Task: estimate the r²SCAN+rVV10 result for the reaction Cl* + H* → HCl(g) (recombinative desorption) at two top atoms that face each other across a trough (In-Cl and N-H) on otherwise unpassivated InN(101̄0) surface (1.61 nm² cell) (remark: this method missed its lab check on barriers; no saddle was found).
Answer: activation energy Ea 3.14 eV

Task: estimate the r²SCAN+rVV10 result for the etch step (*Si)3SiBr + HCl(g) → (*Si)2SiBrCl + *SiH (HCl breaking the Si-Si back bond) on Si(111), with one H on each top Si atom (1.15 nm² cell) (remark: this method missed its lab check on barriers; a higher saddle may lie on the way; a lower path may exist; other bonds change too).
Answer: ΔE‡ relative to the adsorbed reactants 2.11 eV, ΔETS vs. isolated reactants 1.93 eV and reverse barrier height (from an intermediate state) 1.81 eV

Task: estimate the HSE06-D3(BJ)//r²SCAN+rVV10 result for the reaction N-H* + Ga(NMe2)3 → N-Ga(NMe2)2* + HNMe2 (first ligand exchange) on β-Si₃N₄(0001) functionalized with 6.0 NH₂ and 6.0 NH per square nanometer (1.50 nm² cell) (remark: r2SCAN+rVV10 missed its lab check on barriers).
Answer: barrier height ΔE‡ referenced to the adsorbed reactant state 0.60 eV, ΔETS (vs. separated reactants) -0.62 eV, reverse energy barrier from the product state before desorption 1.04 eV and overall barrier height including desorption, max(Ej − Ei) over all states i and later states j 1.13 eV

Q: What does HSE06-D3(BJ)//r²SCAN+rVV10 with a CCSD(T) cluster correction give for the reaction Si-O-H* + GaMe3 → Si-O-GaMe2* + CH4 (next cycle's ligand exchange; following O-H* + SiCl4 → O-SiCl3* + HCl and then O-SiCl3* + H2O → O-SiCl2(OH)* + HCl and then O-SiCl2(OH)* + H2O → O-SiCl(OH)2* + HCl and then O-SiCl(OH)2* + H2O → O-Si(OH)3* + HCl; the grafted Si is bonded to one O of the surface) on OH-terminated α-cristobalite SiO₂(101) with 4.9 OH nm⁻² as single silanols (1.63 nm² cell) (remark: r2SCAN+rVV10 missed its lab check on barriers)?
A: The barrier height ΔE‡ referenced to the adsorbed reactant state is 0.96 eV, the ΔETS (vs. separated reactants) is 0.07 eV, the reverse energy barrier from the product state before desorption is 1.70 eV and the overall barrier height including desorption, max(Ej − Ei) over all states i and later states j is 0.96 eV.

Task: estimate the r²SCAN+rVV10 result for the etch step (*Ge)2GeBr2 + HBr(g) → (*Ge)GeBr3 + *GeH (HBr breaking the Ge-Ge back bond; once the site has reacted with 1 HBr) on Ge(111), with one H on each top Ge atom (1.25 nm² cell) (remark: this method missed its lab check on barriers).
Answer: ΔE‡ relative to the adsorbed reactants 1.68 eV, ΔETS vs. isolated reactants 1.41 eV and reverse barrier height 1.54 eV

Task: estimate the HSE06-D3(BJ)//r²SCAN+rVV10 result for the reaction Si2H6(g) → SiH3* + SiH3* (dissociative adsorption; SiH3 goes to the Ga atom and SiH3 to the As atom) at two bonded surface atoms (bare Ga and bare As) on clean GaAs (110) (1.35 nm² cell) (remark: r2SCAN+rVV10 missed its lab check on barriers).
Answer: forward reaction barrier from the adsorbed state 1.17 eV, energy of the transition state above the separated reactants 0.55 eV, activation energy of the reverse reaction 1.86 eV and overall reaction barrier, maximum energy rise from any state to a subsequent state 1.17 eV

Q: What does r²SCAN+rVV10 give for the reaction PH2* → PH* + H* (decomposition of an adsorbed fragment; the group's H moves to a surface Sb atom that is three or more bonds from its site, and its P atom bonds to a surface Ga atom that is two bonds from its site) at two bonded surface atoms (Ga-PH2 and Sb-H) on otherwise unpassivated GaSb(110) surface (1.58 nm² cell) (remark: this method missed its lab check on barriers; the surface rearranged as it relaxed)?
A: The activation energy Ea is 1.77 eV and the activation energy of the reverse reaction is 0.15 eV.

Task: estimate the HSE06-D3(BJ)//r²SCAN+rVV10 result for the ligand transfer F* + SiCl4 → Cl* + SiFCl3, which hands Cl to a top Al atom (originally bonded to 2 O and 2 F; already with 1 Cl in place of as many F) on fluorinated alpha-Al₂O₃(0001), 10.2 F/nm² (1.37 nm² cell) (remark: r2SCAN+rVV10 missed its lab check on barriers; a lower path may exist; the starting surface has a lower form).
Answer: intrinsic barrier from the adsorbed state 1.76 eV, ΔETS (relative to the separated reactants) 1.33 eV and transition-state energy relative to the adsorbed products 1.02 eV